compound; symmetry; theory; result; experiment
lithium metaantimonate; R3c; a calculation of effective masses (r2SCAN on HSE06's structure, without spin-orbit coupling); "hole mass in the lightest direction 2.49 mₑ; hole mass in the heaviest direction 3.15 mₑ; holes' distance to the next band at their edge 0.17 eV; electrons' least distance to the next band, among the states near their edge 4.78 eV; holes' least distance to the next band, among the states near their edge 0.00 eV"; -
AlTlSe2; I4/mcm; a calculation of effective masses (r2SCAN on HSE06+D3's structure, without spin-orbit coupling); "hole mass in the lightest direction 0.35 mₑ; hole mass in the heaviest direction 4.89 mₑ; holes' distance to the next band at their edge 0.82 eV; electrons' least distance to the next band, among the states near their edge 2.80 eV; holes' least distance to the next band, among the states near their edge 0.65 eV; mean mass of the heavier carrier in r2SCAN 0.51 mₑ"; -
SiSeS; Ima2; a calculation of effective masses (r2SCAN on HSE06's structure, without spin-orbit coupling); "hole mass in the lightest direction 1.01 mₑ; hole mass in the heaviest direction 43.43 mₑ; density-of-states mass of the holes 6.07 mₑ; holes' distance to the next band at their edge 1.14 eV; holes' least distance to the next band, among the states near their edge 0.95 eV"; -
alpha-Ga2O3; R-3c; a calculation of effective masses (r2SCAN on HSE06's structure, without spin-orbit coupling); "hole mass in the lightest direction 1.90 mₑ; hole mass in the heaviest direction 1.95 mₑ; holes' distance to the next band at their edge 0.22 eV; electrons' least distance to the next band, among the states near their edge 3.86 eV; holes' least distance to the next band, among the states near their edge 0.05 eV"; -
ordered Ga0.75Al0.25N; Pmm2; a calculation of effective masses (r2SCAN on HSE06's structure, without spin-orbit coupling); "hole mass in the lightest direction 0.44 mₑ; hole mass in the heaviest direction 4.43 mₑ; holes' distance to the next band at their edge 0.04 eV; electrons' least distance to the next band, among the states near their edge 1.05 eV; holes' least distance to the next band, among the states near their edge 0.00 eV"; -
Cu4LuSe2I3; P3m1; a calculation of effective masses (r2SCAN on HSE06's structure, without spin-orbit coupling); "hole mass in the lightest direction 0.947 mₑ; hole mass in the heaviest direction 18.826 mₑ; holes' distance to the next band at their edge 0.00 eV"; -
MgSn2WO6; R3m; a calculation of effective masses (r2SCAN on HSE06's structure, without spin-orbit coupling); "hole mass in the lightest direction 0.84 mₑ; hole mass in the heaviest direction 1.16 mₑ; holes' distance to the next band at their edge 0.78 eV; electrons' least distance to the next band, among the states near their edge 0.00 eV; holes' least distance to the next band, among the states near their edge 0.46 eV"; -
roquesite (copper indium disulfide); -; a calculation of effective masses (r2SCAN on HSE06's structure, without spin-orbit coupling); "hole mass in the lightest direction 1.01 mₑ; hole mass in the heaviest direction 1.06 mₑ; holes' distance to the next band at their edge 0.04 eV; electrons' least distance to the next band, among the states near their edge 1.86 eV; holes' least distance to the next band, among the states near their edge 0.00 eV; distance from the electrons' edge to the other spin's 0.00 eV"; hole mass = 1.3 m_e (roquesite, Hall effect)
ordered Ga0.5Al0.5N; P-4m2; a calculation of effective masses (r2SCAN on HSE06's structure, without spin-orbit coupling); "hole mass in the lightest direction 1.00 mₑ; hole mass in the heaviest direction 1.85 mₑ; holes' distance to the next band at their edge 0.00 eV; electrons' least distance to the next band, among the states near their edge 0.53 eV; holes' least distance to the next band, among the states near their edge 0.00 eV"; -
LuSI; Pmmn; a calculation of effective masses (r2SCAN on HSE06+D3's structure, without spin-orbit coupling); "hole mass in the lightest direction 0.70 mₑ; hole mass in the heaviest direction 0.98 mₑ; holes' distance to the next band at their edge 0.36 eV; electrons' least distance to the next band, among the states near their edge 0.38 eV; holes' least distance to the next band, among the states near their edge 0.02 eV"; -
LiKO; P63/mmc; a calculation of effective masses (r2SCAN on HSE06's structure, without spin-orbit coupling); "hole mass in the lightest direction 1.94 mₑ; hole mass in the heaviest direction 8.46 mₑ; holes' distance to the next band at their edge 0.00 eV; electrons' least distance to the next band, among the states near their edge 1.87 eV; holes' least distance to the next band, among the states near their edge 0.00 eV"; -
ZnCdNa2P2; Pmmn; a calculation of effective masses (r2SCAN on HSE06's structure, without spin-orbit coupling); "hole mass in the lightest direction 0.11 mₑ; hole mass in the heaviest direction 4.91 mₑ; holes' distance to the next band at their edge 0.20 eV; electrons' least distance to the next band, among the states near their edge 0.35 eV; holes' least distance to the next band, among the states near their edge 0.01 eV; mean mass of the heavier carrier in r2SCAN 0.27 mₑ"; -
anti-litharge copper monoiodide; -; a calculation of effective masses (r2SCAN on HSE06+D3's structure, without spin-orbit coupling); "hole mass in the lightest direction 0.64 mₑ; hole mass in the heaviest direction 0.88 mₑ; holes' distance to the next band at their edge 0.00 eV; electrons' least distance to the next band, among the states near their edge 0.99 eV; holes' least distance to the next band, among the states near their edge 0.00 eV"; CuI (F-43m): hole mass = 1.4 m_e (from emission band temperature shift, exciton-electron collision emission)
NaCsO; P4/nmm; a calculation of effective masses (r2SCAN on HSE06's structure, without spin-orbit coupling); "hole mass in the lightest direction 3.19 mₑ; holes' distance to the next band at their edge 0.00 eV; electrons' least distance to the next band, among the states near their edge 1.53 eV; holes' least distance to the next band, among the states near their edge 0.00 eV"; -
gallium antimonate; P-421m; a calculation of effective masses (r2SCAN on HSE06's structure, without spin-orbit coupling); "hole mass in the lightest direction 1.40 mₑ; hole mass in the heaviest direction 2.00 mₑ; holes' distance to the next band at their edge 0.74 eV; electrons' least distance to the next band, among the states near their edge 4.09 eV; holes' least distance to the next band, among the states near their edge 0.62 eV"; -
Sn2SeBr2; R-3m; a calculation of effective masses (r2SCAN on HSE06+D3's structure, without spin-orbit coupling); "hole mass in the lightest direction 0.37 mₑ; hole mass in the heaviest direction 0.52 mₑ; holes' distance to the next band at their edge 2.15 eV; electrons' least distance to the next band, among the states near their edge 1.15 eV; holes' least distance to the next band, among the states near their edge 1.80 eV"; -
Ga13Cu9S24; P-4; a calculation of effective masses (r2SCAN on HSE06+D3's structure, without spin-orbit coupling); "hole mass in the lightest direction 0.84 mₑ; holes' distance to the next band at their edge 0.00 eV; electrons' least distance to the next band, among the states near their edge 0.19 eV; holes' least distance to the next band, among the states near their edge 0.00 eV; distance from the electrons' edge to the other spin's 0.00 eV; distance from the holes' edge to the other spin's 0.00 eV"; -
GeSiO3; R-3; r²SCAN; "hole mass in the lightest direction 0.56 mₑ; hole mass in the heaviest direction 0.64 mₑ; holes' distance to the next band at their edge 2.25 eV; electrons' least distance to the next band, among the states near their edge 0.90 eV; holes' least distance to the next band, among the states near their edge 2.08 eV"; -
KSi2N3; Cc; a calculation of effective masses (r2SCAN on HSE06's structure, without spin-orbit coupling); "hole mass in the lightest direction 0.90 mₑ; hole mass in the heaviest direction 6.61 mₑ; holes' distance to the next band at their edge 0.13 eV; electrons' least distance to the next band, among the states near their edge 1.34 eV; holes' least distance to the next band, among the states near their edge 0.00 eV"; -
AlBiTeO6; P6322; a calculation of effective masses (r2SCAN on HSE06's structure, without spin-orbit coupling); "hole mass in the lightest direction 0.68 mₑ; hole mass in the heaviest direction 0.94 mₑ; holes' distance to the next band at their edge 0.89 eV; electrons' least distance to the next band, among the states near their edge 0.96 eV; holes' least distance to the next band, among the states near their edge 0.74 eV; distance from the electrons' edge to the other spin's 0.00 eV"; -
SrSb2O6; C2/m; a calculation of effective masses (r2SCAN on HSE06's structure, without spin-orbit coupling); "hole mass in the lightest direction 2.31 mₑ; hole mass in the heaviest direction 8.55 mₑ; holes' distance to the next band at their edge 0.14 eV; electrons' least distance to the next band, among the states near their edge 2.51 eV; holes' least distance to the next band, among the states near their edge 0.01 eV"; -
TlInSe2; I4/mcm; a calculation of effective masses (r2SCAN on HSE06+D3's structure, without spin-orbit coupling); "hole mass in the lightest direction 0.31 mₑ; hole mass in the heaviest direction 1.40 mₑ; holes' distance to the next band at their edge 1.19 eV; electrons' least distance to the next band, among the states near their edge 1.43 eV; holes' least distance to the next band, among the states near their edge 1.14 eV; mean mass of the heavier carrier in r2SCAN 0.44 mₑ"; -
Zn2As3Br; Cc; a calculation of effective masses (r2SCAN on HSE06's structure, without spin-orbit coupling); "hole mass in the lightest direction 0.49 mₑ; hole mass in the heaviest direction 1.72 mₑ; holes' distance to the next band at their edge 0.46 eV; electrons' least distance to the next band, among the states near their edge 0.00 eV; holes' least distance to the next band, among the states near their edge 0.29 eV; mean mass of the heavier carrier in r2SCAN 0.87 mₑ"; -
inverse spinel magnesium indate; Imma; a calculation of effective masses (r2SCAN on HSE06's structure, without spin-orbit coupling); "hole mass in the lightest direction 2.00 mₑ; hole mass in the heaviest direction 4.42 mₑ; holes' distance to the next band at their edge 0.05 eV; electrons' least distance to the next band, among the states near their edge 3.02 eV; holes' least distance to the next band, among the states near their edge 0.00 eV"; -